[PBEsol] nitrogen-doped polar orthorhombic HfO2 (space group Pca2_1), N on 3.12% of anion sites, compensating V_O on 1.56% of O sites, Hf32O61N2 supercell of a (001) film at 0% biaxial strain, uniform switching path through Pbcm with oxygen crossing the cation planes (remark: the same calculation in r2SCAN+rVV10 missed its lab check; real films switch at far lower fields): intrinsic coercive field from the path's steepest slope (forward) = 20.2 MV/cm, intrinsic coercive field from the path's steepest slope (backward) = 19.4 MV/cm
[PBEsol] polar Pca2₁ ZrO2 with cation-site fractions of 3.12% Mg and 3.12% Mo, all stresses relaxed to zero, one SQS model Zr30MgMoO64, homogeneous (not domain-wall) switching with polar and spacer layers swapped (remark: the same calculation in r2SCAN+rVV10 missed its lab check; another path to the same state is lower; real films switch at far lower fields): intrinsic coercive field from the path's steepest slope (forward) = 12.7 MV/cm, intrinsic coercive field from the path's steepest slope (backward) = 11.6 MV/cm
[r²SCAN+rVV10] ferroelectric orthorhombic (Pca2_1) ZrO2 with 1.56% uncompensated oxygen vacancies (per O site), (111) film, -2% biaxial strain, Zr32O63 supercell, uniform polarization reversal via the tetragonal phase (remark: this method missed its lab check; real films switch at far lower fields): intrinsic coercive field from the path's steepest slope (forward) = 8.7 MV/cm, intrinsic coercive field from the path's steepest slope (backward) = 8.6 MV/cm
[r²SCAN] wurtzite ZnO with Ca on 25% of the cation sites, (0001) film at -2% biaxial strain, one quasi-random Zn36Ca12O48 cell, uniform polarization reversal through the layered hexagonal structure (remark: the same calculation in r2SCAN+rVV10 missed its lab check; real films switch at far lower fields): intrinsic coercive field from the path's steepest slope (forward) = 55.1 MV/cm, intrinsic coercive field from the path's steepest slope (backward) = 52.1 MV/cm
[LDA] magnesium- and hafnium-codoped wurtzite GaN, with 16.7% and 16.7% of cation sites occupied, respectively, biaxially strained (+2%) (0001) film, single Ga32Mg8Hf8N48 SQS, coherent polarization reversal through the layered hexagonal phase (remark: the same calculation in r2SCAN+rVV10 missed its lab check; real films switch at far lower fields): intrinsic coercive field from the path's steepest slope (forward) = 20.4 MV/cm, intrinsic coercive field from the path's steepest slope (backward) = 20.6 MV/cm
[r²SCAN] HfO2:Gd (Pca2₁, 6.25% cation-site substitution, 1.56% of O sites vacant for charge balance), (001) film, -2% biaxial strain, Hf30Gd2O63 SQS cell, homogeneous polarization switching with polar and spacer layers interchanged (remark: the same calculation in r2SCAN+rVV10 missed its lab check; real films switch at far lower fields): intrinsic coercive field from the path's steepest slope (forward) = 15.2 MV/cm, intrinsic coercive field from the path's steepest slope (backward) = 9.8 MV/cm
[r²SCAN+rVV10] Si-doped wurtzite Al0.75Sc0.25N with Si on 6.25% of cation sites and charge-compensating vacancies on 2.08% of cation sites, biaxially strained (-1%) (0001) film, single Al32Sc12Si3N48 SQS, coherent polarization reversal through the layered hexagonal phase (remark: this method missed its lab check; real films switch at far lower fields): intrinsic coercive field from the path's steepest slope (forward) = 30.5 MV/cm, intrinsic coercive field from the path's steepest slope (backward) = 32.0 MV/cm
[PBEsol] zinc- and titanium-codoped wurtzite AlN, with 8.33% and 8.33% of cation sites occupied, respectively, biaxially strained (+1%) (0001) film, single Al40Zn4Ti4N48 SQS, coherent polarization reversal through the layered hexagonal phase (remark: the same calculation in r2SCAN+rVV10 missed its lab check; real films switch at far lower fields): intrinsic coercive field from the path's steepest slope (forward) = 24.3 MV/cm, intrinsic coercive field from the path's steepest slope (backward) = 23.6 MV/cm
[r²SCAN] ZrO2:Er (Pca2₁, 6.25% cation-site substitution, 1.56% of O sites vacant for charge balance), (111) thin film, in-plane biaxial strain +2%, one Zr30Er2O63 quasirandom supercell, homogeneous ferroelectric switching with the path passing through the tetragonal polymorph (remark: the same calculation in r2SCAN+rVV10 missed its lab check; real films switch at far lower fields): intrinsic coercive field from the path's steepest slope (forward) = 6.7 MV/cm, intrinsic coercive field from the path's steepest slope (backward) = 3.9 MV/cm
[PBEsol] HfO2:Sc (Pca2₁, 6.25% cation-site substitution, 1.56% of O sites vacant for charge balance), (111) film, +3% biaxial strain, Hf30Sc2O63 SQS cell, homogeneous polarization switching with polar and spacer layers interchanged (remark: the same calculation in r2SCAN+rVV10 missed its lab check; real films switch at far lower fields): intrinsic coercive field from the path's steepest slope (forward) = 12.1 MV/cm, intrinsic coercive field from the path's steepest slope (backward) = 12.1 MV/cm
[r²SCAN+rVV10] HfO2:Er (Pca2₁, 6.25% cation-site substitution, 1.56% of O sites vacant for charge balance), (111) film with εxx = εyy = 0% in the film plane, one Hf30Er2O63 SQS supercell, homogeneous reversal via space group Pbcm, O atoms traversing the cation planes (remark: this method missed its lab check; real films switch at far lower fields): intrinsic coercive field from the path's steepest slope (forward) = 19.3 MV/cm, intrinsic coercive field from the path's steepest slope (backward) = 18.1 MV/cm
[LDA] cation–anion codoped Pca2₁ Hf0.5Zr0.5O2 (Al on 3.12% of cation sites, H on 1.56% of anion sites), 0 GPa, one Zr16Hf15AlO63H quasirandom supercell, spatially uniform +P to −P switching, cross-plane oxygen motion through Pbcm (remark: the same calculation in r2SCAN+rVV10 missed its lab check; real films switch at far lower fields): intrinsic coercive field from the path's steepest slope (forward) = 16.4 MV/cm, intrinsic coercive field from the path's steepest slope (backward) = 13.1 MV/cm